Pd2Pt2Al (space group C2/m), on the lattice of Ni2Pt2Al / EAM (force field) (remark: without LO-TO splitting) / top optical phonon 337 cm-1
SrBi2ZrO6 (space group No. 146) / r2SCAN+D3(BJ)-ATM / mean electron mass 1.11 m_e
LaCo2B2 (space group I4/mmm), at 6 GPa / SG4 / density of states within about 0.2 eV of the Fermi level 0.418 states/eV per atom / Drude plasma energy (mean over directions) 4.108 eV / Drude plasma energy (in the basal plane) 3.630 eV / Drude plasma energy (along c) 4.928 eV / resistivity times mean free path, ρλ (mean over directions) 12.86 10⁻¹⁶ Ω m² / resistivity times mean free path, ρλ (in the basal plane) 16.08 10⁻¹⁶ Ω m²
MgHfN2 (space group No. 166), 2.5 GPa / DFT-HSE06 / volume 10.9 Å³/atom